NbGa<sub>4</sub>LiCs<sub>6</sub>S<sub>12</sub> (C2) by HSE06 hybrid DFT → theoretical band gap with spin-orbit coupling 3.54 eV
ordered Hf<sub>2.875</sub>Ti<sub>0.125</sub>O<sub>3</sub>N<sub>2</sub> (Pmm2) by r2SCANh → theoretical band gap with spin-orbit coupling 3.60 eV, density 8.96 g/cm³, energy above competing phases 37 meV/atom
Mg8InTe6Se3 (P1) by HSEsol → theoretical band gap with spin-orbit coupling 1.27 eV, energy above competing phases 71 meV/atom
Cs8LiZn10AsS16 (P1) by HSE06 hybrid DFT → theoretical band gap with spin-orbit coupling 3.05 eV
IrTi<sub>8</sub>Al<sub>15</sub>O<sub>40</sub> (P1) by HSE06 hybrid DFT → theoretical band gap with spin-orbit coupling 2.65 eV, density 4.12 g/cm³, energy above competing phases 38 meV/atom
Nb<sub>4</sub>Zr<sub>4</sub>AgLi<sub>11</sub>Te<sub>8</sub>O<sub>48</sub> (P1) by r2SCANh → theoretical band gap with spin-orbit coupling 2.90 eV
CuBa<sub>4</sub>Na<sub>3</sub>Te<sub>4</sub>F<sub>4</sub> (P-42m) by HSE06 hybrid DFT → theoretical band gap with spin-orbit coupling 2.98 eV
Sn<sub>23</sub>Sr<sub>7</sub>Sb<sub>2</sub>O<sub>32</sub> (P1) by HSE06 hybrid DFT → theoretical band gap with spin-orbit coupling 1.33 eV, density 5.63 g/cm³, energy above competing phases 123 meV/atom
AlGa<sub>3</sub>In<sub>8</sub>As<sub>12</sub> (P1) by HSE06 hybrid DFT → theoretical band gap with spin-orbit coupling 0.61 eV, density 5.37 g/cm³, energy above competing phases 9 meV/atom
Mg31Zn8GeO40 (P4/m) by HSE06 hybrid DFT → theoretical band gap with spin-orbit coupling 2.92 eV
Cs<sub>6</sub>As<sub>2</sub>Se<sub>7</sub> (P-1) by HSE06+D3 → theoretical band gap with spin-orbit coupling 1.75 eV, energy above competing phases 13 meV/atom
YMg<sub>5</sub>Zn<sub>14</sub>O<sub>21</sub>H<sub>20</sub>F<sub>19</sub> (P1) by HSE06 hybrid DFT → theoretical band gap with spin-orbit coupling 5.02 eV
Zn<sub>9</sub>Mg<sub>2</sub>GeF<sub>24</sub> (C2/m) by HSE06 hybrid DFT → theoretical band gap with spin-orbit coupling 4.80 eV, density 4.50 g/cm³, energy above competing phases 32 meV/atom
HgCu<sub>7</sub>TeI<sub>7</sub> (R3m) by HSE06 hybrid DFT → theoretical band gap with spin-orbit coupling 0.98 eV
ordered In<sub>0.9375</sub>Ga<sub>0.0625</sub>N (P3m1) by HSE06 hybrid DFT → theoretical band gap with spin-orbit coupling 0.79 eV
ordered In<sub>0.875</sub>Al<sub>0.125</sub>As (C2) by HSE06 hybrid DFT → theoretical band gap with spin-orbit coupling 0.59 eV
Y<sub>6</sub>BaK<sub>4</sub>S<sub>12</sub> (C2/m) by HSE06 hybrid DFT → theoretical band gap with spin-orbit coupling 3.20 eV
Al<sub>2</sub>PbSr<sub>3</sub>Sb<sub>2</sub>O<sub>12</sub> (Pn-3m) by HSE06 hybrid DFT → theoretical band gap with spin-orbit coupling 4.08 eV
Sn<sub>8</sub>PdZn<sub>15</sub>O<sub>32</sub> (Cmm2) by r2SCANh → theoretical band gap with spin-orbit coupling 1.90 eV, density 6.51 g/cm³, energy above competing phases 55 meV/atom
NbZrLi<sub>3</sub>Te<sub>2</sub>O<sub>12</sub> (P1) by r2SCANh → theoretical band gap with spin-orbit coupling 3.68 eV, density 5.21 g/cm³, energy above competing phases 9 meV/atom
Mo<sub>16</sub>Mg<sub>8</sub>O<sub>55</sub>Te (P1) by HSEsol → theoretical band gap with spin-orbit coupling 2.56 eV, density 3.59 g/cm³, energy above competing phases 29 meV/atom
TiDy<sub>12</sub>Si<sub>11</sub>O<sub>41</sub> (Cm) by HSE06 hybrid DFT (remark: 4f levels left out) → theoretical band gap with spin-orbit coupling 5.09 eV
Al<sub>15</sub>YN<sub>16</sub> (P-42m) by HSE06 hybrid DFT → theoretical band gap with spin-orbit coupling 3.90 eV
SnGa<sub>6</sub>Mg<sub>5</sub>Se<sub>9</sub>S<sub>6</sub> (P31m) by HSE06+D3 → theoretical band gap with spin-orbit coupling 0.58 eV, density 4.42 g/cm³, energy above competing phases 41 meV/atom
PbMg7S8 (F-43m) by HSE06 hybrid DFT → theoretical band gap with spin-orbit coupling 1.97 eV, density 2.72 g/cm³, energy above competing phases 94 meV/atom
Zn8Ge6IrNbO24 (P-1) by r2SCANh → theoretical band gap with spin-orbit coupling 1.65 eV, density 7.10 g/cm³, energy above competing phases 128 meV/atom
GaZn<sub>4</sub>TlLi<sub>2</sub>S<sub>8</sub> (P-42m) by HSE06 hybrid DFT → theoretical band gap with spin-orbit coupling 2.78 eV
Ga<sub>32</sub>NiAs<sub>32</sub> (R3m) by HSE06 hybrid DFT → theoretical band gap with spin-orbit coupling 0.93 eV
Mo<sub>3</sub>Nb<sub>8</sub>OsO<sub>32</sub> (P1) by HSE06 hybrid DFT → theoretical band gap with spin-orbit coupling 1.56 eV, density 4.71 g/cm³, energy above competing phases 31 meV/atom
GaMg<sub>6</sub>NaS<sub>8</sub> (Fm-3m) by HSE06 hybrid DFT → theoretical band gap with spin-orbit coupling 2.62 eV
Zr<sub>3</sub>Hf<sub>4</sub>PbO<sub>16</sub> (P1) by HSE06 hybrid DFT → theoretical band gap with spin-orbit coupling 3.86 eV
Zr<sub>15</sub>PdPb<sub>16</sub>O<sub>48</sub> (R3) by HSE06 hybrid DFT → theoretical band gap with spin-orbit coupling 3.05 eV, density 7.99 g/cm³, energy above competing phases 58 meV/atom